an extra Mo atom in hydrogenated amorphous silicon carbonitride (SiCN:H) with 21% H, charge +3, mean over cells' lowest sites / r²SCAN (remark: this method missed its lab check; the glass is a bond-switching model; the guest binds to a flaw of the glass in some cells) / distance from Mo to its nearest neighbor 1.81 Å
Ta in Im-3m, Mo_Ta at the 1/2⟨111⟩ screw dislocation, Burgers vector b = 1/2⟨111⟩, ξ = ⟨111⟩, linear defect density of 1 per 8.5 Å / PBEsol / distance between Mo and its closest neighboring atom in the bulk 2.79 Å / q_Löwdin(Mo), bulk 0.08 e
SiC in P63mc, substitutional Mo on the Si site at the C core of the basal 90° Shockley partial dislocation, 4H polytype, Burgers vector 1/3⟨1-100⟩, line along ⟨11-20⟩, glide plane (0001), core structure: glide set, with the double-period reconstruction, one defect per 12.3 Å of line / r²SCAN (remark: an electronic state is unsure) / dNN(Mo) at the dislocation core, q = 0 1.82 Å / net atomic charge of Mo at the dislocation core from Löwdin population analysis, charge state 0 1.05 e / distance r from the core center, most stable site, charge state 0 0.6 Å / excess Voronoi volume of its most stable site in the clean dislocation core, for charge state 0 5.9 %